Computed values

- FeO2Tl (R-3c, #167): r²SCAN+U shear modulus 28 GPa, E 74 GPa
- CeClF (P42/mmc, #131): r²SCAN+U shear modulus 8 GPa, E 22 GPa
- B4NbO3Sc4 (P-3m1, #164): r²SCAN shear modulus 163 GPa, E 388 GPa
- Mn3Pd (Immm, #71): r²SCAN shear modulus 59 GPa, E 149 GPa
- SrTcO3 (C2/m): r²SCAN shear modulus 42 GPa, E 109 GPa
- Cu2GaAl3P2Se4 (C2): r²SCAN+rVV10 shear modulus 36 GPa, E 94 GPa
- HfO (P-62m): r²SCAN shear modulus 140 GPa, E 347 GPa
- BeF4Li2 (R-3, #148): r²SCAN+rVV10 shear modulus 18 GPa, E 49 GPa